Simulation summary

* K3NaOsO6 in R-3c: DFT-r2SCAN m$_{n}$* parallel to the (001) plane 46 mₑ, conduction-band effective mass along c 1.4 mₑ